compound, symmetry, method, remark, result
Al1 In3, P-6m2, PET-OMat-S (machine-learned potential), -, mean atomic volume 25.7 A^3/atom
Ni3P, Pm-3m, GGA-PBEsol, without LO-TO splitting, highest phonon wavenumber at q = 0 (without LO–TO splitting) 318 cm⁻¹